Computed values

Q: What does PBEsol give for Ge4RuP4 (P1) (-1.5% uniaxial strain along [100])?
A: The cell volume per atom is 17.9 Å^3/atom.